Calculated properties

* tetragonal YNi₂Si₂ (I4/mmm): r²SCAN energy of formation -0.73 eV/atom
* orthorhombic Pd₂B (Pnnm): GGA-PBEsol resistivity at 300 K of a square wire 8 nm wide 17.6 μΩ cm